Relaxed structures from a DFT study of the reaction GaCl3(g) → GaCl2* + Cl* (dissociative adsorption; GaCl2 goes to the As atom and Cl to the Al atom) at two bonded surface atoms (bare Al and bare As) on clean AlAs(110)

They can include metastable forms, forms that only their symmetry keeps from distorting, and reference structures, such as a clean host or a free molecule. Many lattices were held, and may come from another functional. Learned potentials proposed many of the starting structures, and made any amorphous part.

A slab (30 Al, 30 As, 3 Cl, 1 Ga and 12 H atoms), relaxed in r2SCAN+rVV10 with the first 24 atoms held:
76
Lattice="12.0183 0 0 0 11.331 0 0 0 25" pbc="T T F"
H 0 0.912 6
H 4.006 0.912 6
H 8.012 0.912 6
H 2.003 3.366 6.041
H 6.009 3.366 6.041
H 10.015 3.366 6.041
H 0 6.578 6
H 4.006 6.578 6
H 8.012 6.578 6
H 2.003 9.031 6.041
H 6.009 9.031 6.041
H 10.015 9.031 6.041
Al 0 0 7.29
Al 4.006 0 7.29
Al 8.012 0 7.29
As 2.003 4.249 7.29
As 6.009 4.249 7.29
As 10.015 4.249 7.29
Al 0 5.665 7.29
Al 4.006 5.665 7.29
Al 8.012 5.665 7.29
As 2.003 9.915 7.29
As 6.009 9.915 7.29
As 10.015 9.915 7.29
Al 2.003 2.744 9.241
As 4.008 1.338 9.323
As 8.012 1.342 9.322
As 12.015 1.338 9.322
Al 6.01 2.756 9.265
Al 10.013 2.756 9.265
As 4.011 7.019 9.309
As 8.012 7.009 9.317
As 12.013 7.019 9.309
Al 2.003 8.428 9.265
Al 6.015 8.431 9.269
Al 10.009 8.432 9.27
As 2.002 4.186 11.239
As 6.018 4.154 11.301
As 10.004 4.154 11.3
Al 4.026 5.586 11.271
Al 8.011 5.602 11.303
Al 11.996 5.586 11.27
As 2.002 9.814 11.29
As 6.016 9.82 11.299
As 10.007 9.82 11.3
Al 4.011 11.234 11.296
Al 12.013 11.234 11.297
Al 8.011 11.258 11.308
Al 2.004 2.67 13.165
As 4.017 1.31 13.296
As 12.009 1.312 13.296
As 8.013 1.355 13.325
As 4.008 7.047 13.258
As 12.016 7.047 13.258
As 8.013 7.059 13.299
Al 5.995 2.761 13.361
Al 10.03 2.761 13.36
Al 2.003 8.488 13.39
Al 6.006 8.503 13.409
Al 10.02 8.503 13.411
Al 8.012 5.213 14.836
Al 4.19 5.258 14.825
Al 11.834 5.257 14.825
Al 8.013 10.832 14.905
As 2.004 4.173 15.177
Al 0.059 11.028 15.155
Al 3.949 11.024 15.152
As 6.054 3.978 15.537
As 9.969 3.978 15.535
As 2.003 9.629 15.492
As 5.984 9.709 15.526
As 10.042 9.711 15.528
Cl 0.198 1.174 16.986
Cl 3.823 1.167 16.983
Ga 2.015 2.596 16.991
Cl 2.027 3.423 18.96

A slab (30 Al, 30 As, 3 Cl, 1 Ga and 12 H atoms), relaxed in r2SCAN+rVV10 with the first 24 atoms held:
76
Lattice="12.0183 0 0 0 11.331 0 0 0 25" pbc="T T F"
H 0 0.912 6
H 4.006 0.912 6
H 8.012 0.912 6
H 2.003 3.366 6.041
H 6.009 3.366 6.041
H 10.015 3.366 6.041
H 0 6.578 6
H 4.006 6.578 6
H 8.012 6.578 6
H 2.003 9.031 6.041
H 6.009 9.031 6.041
H 10.015 9.031 6.041
Al 0 0 7.29
Al 4.006 0 7.29
Al 8.012 0 7.29
As 2.003 4.249 7.29
As 6.009 4.249 7.29
As 10.015 4.249 7.29
Al 0 5.665 7.29
Al 4.006 5.665 7.29
Al 8.012 5.665 7.29
As 2.003 9.915 7.29
As 6.009 9.915 7.29
As 10.015 9.915 7.29
As 0 1.351 9.314
As 4.006 1.351 9.315
As 8.013 1.361 9.303
Al 2.004 2.764 9.269
Al 6.008 2.766 9.262
Al 10.017 2.766 9.262
As 0.003 7 9.325
As 4.002 7 9.326
As 8.012 7.007 9.316
Al 2.003 8.419 9.265
Al 6.008 8.416 9.259
Al 10.016 8.417 9.259
As 2.003 4.156 11.319
As 6.011 4.16 11.29
As 10.014 4.161 11.289
Al 4.016 5.589 11.318
Al 8.012 5.592 11.298
Al 12.009 5.589 11.318
As 2.003 9.823 11.29
As 6.028 9.828 11.272
As 9.995 9.829 11.271
Al 4.018 11.231 11.267
Al 12.006 11.231 11.267
Al 8.011 11.271 11.27
Al 2.004 2.59 13.245
As 4.057 1.314 13.286
As 11.969 1.314 13.284
As 8.012 1.363 13.277
As 8.012 7.021 13.306
As 4.028 7.075 13.272
As 11.996 7.075 13.271
Al 6.021 2.807 13.364
Al 10.004 2.804 13.362
Al 2.003 8.468 13.379
Al 6.027 8.476 13.351
Al 9.997 8.477 13.35
Al 4.017 10.807 14.847
Al 12.008 10.808 14.847
Al 8.013 10.855 14.838
Al 8.012 5.161 14.865
As 2.002 4.258 15.036
Al 4.154 5.492 15.091
Al 11.867 5.491 15.088
As 6.011 3.997 15.49
As 10.011 3.995 15.488
As 2.003 9.676 15.525
As 6.027 9.663 15.51
As 9.998 9.663 15.51
Cl 0.252 6.359 17.184
Cl 3.75 6.36 17.186
Ga 2 4.768 17.347
Cl 2.001 3.918 19.286

A slab (30 Al, 30 As, 3 Cl, 1 Ga and 12 H atoms), relaxed in r2SCAN+rVV10 with the first 24 atoms held:
76
Lattice="12.0183 0 0 0 11.331 0 0 0 25" pbc="T T F"
H 0 0.912 6
H 4.006 0.912 6
H 8.012 0.912 6
H 2.003 3.366 6.041
H 6.009 3.366 6.041
H 10.015 3.366 6.041
H 0 6.578 6
H 4.006 6.578 6
H 8.012 6.578 6
H 2.003 9.031 6.041
H 6.009 9.031 6.041
H 10.015 9.031 6.041
Al 0 0 7.29
Al 4.006 0 7.29
Al 8.012 0 7.29
As 2.003 4.249 7.29
As 6.009 4.249 7.29
As 10.015 4.249 7.29
Al 0 5.665 7.29
Al 4.006 5.665 7.29
Al 8.012 5.665 7.29
As 2.003 9.915 7.29
As 6.009 9.915 7.29
As 10.015 9.915 7.29
As 0 1.344 9.315
As 4.016 1.353 9.314
As 8.001 1.353 9.312
Al 2.006 2.757 9.259
Al 6.008 2.773 9.267
Al 10.013 2.755 9.253
As 0.003 7.019 9.303
As 4.01 6.991 9.338
As 8.007 7.003 9.329
Al 2.021 8.419 9.26
Al 6.003 8.422 9.27
Al 10.007 8.418 9.257
As 2.003 4.165 11.279
As 6.006 4.156 11.307
As 10.019 4.172 11.267
Al 0.006 5.595 11.273
Al 4.013 5.59 11.348
Al 8.001 5.581 11.314
As 2.045 9.836 11.271
As 6.009 9.791 11.319
As 9.979 9.837 11.265
Al 0.005 11.203 11.256
Al 4.035 11.263 11.288
Al 7.984 11.259 11.281
As 0.014 7.209 13.123
Al 10.052 2.706 13.244
As 0.004 1.284 13.268
As 4.017 1.365 13.301
As 8.002 1.372 13.284
Al 1.973 2.713 13.27
Al 9.975 8.5 13.35
Al 6.006 2.819 13.395
As 3.993 6.934 13.39
As 8.017 6.984 13.351
Al 5.974 8.405 13.411
Al 2.087 8.494 13.36
Al 0.007 10.782 14.841
Al 8.005 10.849 14.831
Al 4.012 10.838 14.85
Al 7.912 5.182 14.989
Al 0.018 5.744 14.966
As 1.904 4.178 15.22
As 10.157 4.164 15.213
Al 4.087 5.503 15.438
As 2.019 9.664 15.524
As 6.017 9.68 15.517
As 9.997 9.668 15.508
As 5.983 3.931 15.577
Ga 0.057 3.713 16.783
Cl 12.001 6.254 17.141
Cl 3.974 6.685 17.187
Cl 11.955 2.658 18.621
